{"compound": "Zr2TaBC2", "space_group": "C2/m", "method": "r2SCAN", "formation energy [eV per atom]": -0.9}
{"compound": "Li2Hf2IrPtAlSn", "space_group": "Cc", "method": "r2SCAN", "formation energy [eV per atom]": -0.9}
{"compound": "K4Ag6BaF24", "space_group": "P1", "method": "r2SCAN", "formation energy [eV per atom]": -1.9}
{"compound": "Mn2Fe", "space_group": "I4/mmm", "method": "r2SCAN", "formation energy [eV per atom]": 0.1}
{"compound": "Bi2PN", "space_group": "P21", "method": "r²SCAN+rVV10", "formation energy [eV per atom]": 0.0}
{"compound": "ScAg2Sn", "space_group": "P3m1", "method": "r2SCAN", "formation energy [eV per atom]": -0.4}
{"compound": "Ru4C", "space_group": "P-3m1", "method": "r2SCAN", "formation energy [eV per atom]": 0.1}
{"compound": "Co3O2(TeO3)", "space_group": "P-1", "method": "r²SCAN+U+rVV10", "formation energy [eV per atom]": -1.2}
{"compound": "YCoMnF7", "space_group": "Imma", "method": "r²SCAN+U", "formation energy [eV per atom]": -3.3}
{"compound": "MgB2C6", "space_group": "P21/c", "method": "r2SCAN", "formation energy [eV per atom]": -0.1}
{"compound": "ScCoNi3As4", "space_group": "P21/m", "method": "r²SCAN+rVV10", "formation energy [eV per atom]": -0.5}
{"compound": "Mg3B2N4", "space_group": "P42/n", "method": "r2SCAN", "formation energy [eV per atom]": -1.0}
{"compound": "tetragonal La4310", "method": "r2SCAN", "formation energy [eV per atom]": -2.7}
{"compound": "Cs2BaBr4", "space_group": "I-42d", "method": "r2SCAN", "formation energy [eV per atom]": -2.2}
{"compound": "Cu5GaO4", "space_group": "P-1", "method": "r2SCAN", "formation energy [eV per atom]": -0.9}
{"compound": "Sr3La2As4", "space_group": "P41212", "method": "r2SCAN", "formation energy [eV per atom]": -1.5}
{"compound": "SrMo2O6", "space_group": "Pbcn", "method": "r2SCAN", "formation energy [eV per atom]": -2.4}
{"compound": "Bi2ZnZrO6", "space_group": "Pba2", "method": "r²SCAN+rVV10", "formation energy [eV per atom]": -2.1}
{"compound": "MgHfSe3", "space_group": "R-3", "method": "r²SCAN+rVV10", "formation energy [eV per atom]": -1.5}
{"compound": "CoTiN2", "space_group": "P3m1", "method": "r2SCAN", "formation energy [eV per atom]": -0.9}
{"compound": "Ag2Mn4GeTe3", "space_group": "P-4m2", "method": "r²SCAN+rVV10", "formation energy [eV per atom]": -0.2}
{"compound": "TaGe9", "space_group": "Cmmm", "method": "r2SCAN", "formation energy [eV per atom]": 0.0}
{"compound": "Sr3MgSi8", "space_group": "P-3m1", "method": "r2SCAN", "formation energy [eV per atom]": -0.3}
{"compound": "SrSnO", "space_group": "P21/m", "method": "r2SCAN", "formation energy [eV per atom]": -1.9}